First-principles data

SnTe₃ (P2₁/m), (101̄) slab; r²SCAN+rVV10; surface energy 0.27 J/m2
Er₄CdS₂ (Cmcm), (130) slab; r²SCAN; surface energy 0.92 J/m2
Hf₂Pt₃Zn (P4mm), (111) slab; r²SCAN; surface energy 1.71 J/m2
Sc₂MgGe₂ (P4/mbm), (301) slab; r²SCAN; surface energy 1.37 J/m2
CdAlSbTe (Pca21), (010) surface; r²SCAN; surface energy 0.21 J/m2
BiScO4 (P2/c), (101) surface; r²SCAN; surface energy 1.06 J/m2
CsLiCrO₄ (P2₁/c), (011) slab, no spin; r²SCAN; surface energy 0.28 J/m2
stephanite (Ag₅SbS₄), (100) slab; r²SCAN+rVV10; surface energy 0.47 J/m2
Mg6GeO8 (Fm-3m), (211) surface; r²SCAN; surface energy 2.22 J/m2
YGe₂ (Cmmm), (131) slab; GGA-PBEsol; surface energy 0.86 J/m2
chalcopyrite AgInS₂, (102) slab; r²SCAN+rVV10; surface energy 0.61 J/m2
Sc₉Cd₃O₂ (P3̄m1), (101̄1) slab; r²SCAN; surface energy 1.30 J/m2
TiW (Cmmm), (001) slab; r²SCAN; surface energy 2.59 J/m2
Hf₂GeC MAX phase, (101̄1) slab; r²SCAN; surface energy 2.06 J/m2
CsDyCdTe₃ (Cmcm), (010) slab; r²SCAN (remark: may be polar); surface energy 0.55 J/m2
BaPd2Sb2 (P4/nmm), (100) surface; r²SCAN; surface energy 0.66 J/m2
ordered InTe₀.₅Se₀.₅ (R3m), (011̄5) slab; r²SCAN (remark: may be polar); surface energy 0.39 J/m2
Zr₄N (Cmce), (041) slab; r²SCAN+rVV10; surface energy 2.09 J/m2
BaFe₂Al₉ (P6/mmm), (303̄1) slab; r²SCAN; surface energy 1.33 J/m2
CsBiMnCl6 (P312), (0001) surface; r²SCAN+U+rVV10; surface energy 0.17 J/m2
LiAlO₂ (P4₁2₁2), (101) slab; r²SCAN (remark: may be polar); surface energy 1.79 J/m2
ErNi₄As₂ (P4₂/mnm), (211) slab, no spin; r²SCAN; surface energy 1.45 J/m2
CuCd₂InS₄ (I4̄2m), (102) slab; r²SCAN; surface energy 0.51 J/m2
Zr₂RuGa₃ (Pm), (201̄) slab; r²SCAN; surface energy 1.37 J/m2